Calculated properties

[HSE06] RbAgScBr5 in C2/c, No. 15: calculated band gap = 3.5 eV
[r²SCAN] Ca5Zn4In in P4/mmm, No. 123 (remark: metallic, and in good metals electrons carry most of the heat): Pugh ratio (K/G) = 1.49, longitudinal speed of sound = 4.29 km/s, shear-wave speed c_s = 2.55 km/s, average speed of sound = 2.83 km/s, T_D = 287 K, glass limit of κ_lat = 0.61 W m-1 K-1
[r2SCAN+rVV10] La6Bi2ON in Fm-3m: reflectance dip wavelength = 520 nm, reflectivity at the dip wavelength = 20 %
[r²SCAN] BaPdIn2Ge in I4mm: In 5p electron count per atom (filled states) = 2.1, occupied In 5p band center relative to the Fermi level = -3.11 eV, Ge 4s electron count per atom (filled states) = 1.5, occupied Ge 4s band center relative to the Fermi level = -8.16 eV, Ge 4p electron count per atom (filled states) = 3.1, occupied Ge 4p band center relative to the Fermi level = -2.43 eV
[HSE06] Ta4Ni3S16 in C2/m, No. 12: bandgap calculated with spin–orbit coupling (SOC) = 0.00 eV
[r²SCAN] TmCo2Si2 in I4/mmm, No. 139: elastic constant C11 = 293 GPa, elastic constant C12 = 110 GPa, elastic constant C13 = 103 GPa, elastic constant C33 = 275 GPa, elastic constant C44 = 122 GPa, elastic constant C66 = 136 GPa
[r²SCAN] AmOCl in P4/nmm, No. 129: elastic constant C11 = 151 GPa, elastic constant C12 = 54.5 GPa, elastic constant C13 = 57.1 GPa, elastic constant C33 = 84.4 GPa, elastic constant C44 = 35.1 GPa, elastic constant C66 = 56.0 GPa
[r2SCAN+rVV10] Ba4BiSbN in I4mm, No. 107: absolute local spin moment on N including SOC = 0.64 μB, net spin moment μ_S from a spin-orbit calculation = 0.68 μB per formula unit
[r²SCAN] Sc6RuSn2 in P-62m, No. 189: magnetic moment at the Ru site = -0.09 μB
[r²SCAN] Pd4Cu5Ag in P4/mmm, No. 123: resistivity–mean free path product along the worst axis = 13.7 ×10⁻¹⁶ Ω m²
[HSE06] CaTiOsO6 in C2, No. 5: calculated minimum direct band gap = 1.51 eV
[r2SCAN+rVV10] Tl3Ca2Cl7 in Cmmm, No. 65: calculated band gap = 3.5 eV